* Cd₂IBr₃ (#6): HSE06+D3 energy of formation -0.90 eV per atom
* NaCaP (#129): r2SCAN energy of formation -0.96 eV per atom
* YTh₃C₂ (#160): PBEsol energy of formation -0.24 eV per atom
* Na₂HgSiS₄ (#82): r2SCAN energy of formation -0.93 eV per atom
* Pb₂(C₂O₄)Cl₂ (#12): r2SCAN energy of formation -1.33 eV per atom
* Y₃NiGa₃Si₂ (#189): r2SCAN energy of formation -0.73 eV per atom
* Ti₉In₃H₂ (#166): r2SCAN energy of formation -0.28 eV per atom
* KBaAlF6 (F-43m): r2SCAN energy of formation -3.86 eV per atom
* NbNBr2 (P4bm): r²SCAN+rVV10 energy of formation -0.68 eV per atom
* SrAu4Cd2 (I4/mmm): r2SCAN energy of formation -0.51 eV per atom
* Cs₆LiO₂ (#65): r2SCAN energy of formation -0.84 eV per atom
* KPt₂B₂ (#63): r2SCAN energy of formation -0.44 eV per atom
* PtSeS (#216): r²SCAN+rVV10 energy of formation -0.43 eV per atom
* BeAs₂O₆ (#162): r2SCAN energy of formation -1.45 eV per atom
* Zr₂SnB₂ (#187): r2SCAN energy of formation -0.86 eV per atom
* diantimony pentoxide (#15): r2SCAN energy of formation -1.42 eV per atom [measured: formation enthalpy = -971.9 kJ/mol, or -1.439 eV/atom (298 K)]
* NbGa2Al (I-4m2): PBEsol energy of formation -0.41 eV per atom
* GaSnSbO₆ (#149): HSE06 energy of formation -1.50 eV per atom
* Cs2BaHg2F4 (C2/m): r²SCAN+rVV10 energy of formation -2.53 eV per atom
* Y₂ZrN₃ (#71): r2SCAN energy of formation -1.96 eV per atom
* MoRuGa₆ (#65): r2SCAN energy of formation -0.22 eV per atom
* BiCd2O2(AsO4) (Cmc21): r2SCAN energy of formation -1.41 eV per atom
* zinc cyanamide (#122): r²SCAN+rVV10 energy of formation -0.17 eV per atom
* YRh₂B₂C (#139): r2SCAN energy of formation -0.67 eV per atom